DFT results

formula, symmetry, theory, result
trigonal PaNaKr2Cl6, P312, r²SCAN+rVV10, density 2.94 g/cm³; energy above competing phases 26 meV/atom; cohesive energy 3.34 eV/atom
rhombohedral BiSn3ScTh3, R3m, r²SCAN, density 8.56 g/cm³; energy above competing phases 64 meV/atom; cohesive energy 4.90 eV/atom; states at Fermi level 0.25 per eV per atom
orthorhombic RaHBr, Pnma, r²SCAN, density 6.21 g/cm³; energy above competing phases 29 meV/atom; cohesive energy 3.28 eV/atom
Li6BaZn2, R-3m, r²SCAN, density 2.48 g/cm³; cohesive energy 1.63 eV/atom; states at Fermi level 0.416 per eV per atom
cubic BiRbO3, Pm-3m, r²SCAN, density 7.43 g/cm³; energy above competing phases 86 meV/atom; cohesive energy 3.49 eV/atom; states at Fermi level 0.45 per eV per atom
Be2PN3, Imm2, r²SCAN, density 3.25 g/cm³; energy above competing phases 18 meV/atom; cohesive energy 5.38 eV/atom
tetragonal CuTl4I5, I4/m, PBEsol, density 7.04 g/cm³
Y3PbC, Pm-3m, r²SCAN, density 6.82 g/cm³; states at Fermi level 0.45 per eV per atom
tetragonal InPd2K2, P4/nmm, r²SCAN, density 3.40 g/cm³; energy above competing phases 80 meV/atom; cohesive energy 2.72 eV/atom; states at Fermi level 0.49 per eV per atom
triclinic SrGeB2O6, P1, r²SCAN, density 4.34 g/cm³; energy above competing phases 57 meV/atom; cohesive energy 6.06 eV/atom
tetragonal MgNaPO4, I-4, r²SCAN, density 2.41 g/cm³; energy above competing phases 30 meV/atom; cohesive energy 5.18 eV/atom
hexagonal NbNaSe2, P6_3/mmc, r²SCAN+rVV10, density 5.64 g/cm³; energy above competing phases -41 meV/atom; cohesive energy 4.53 eV/atom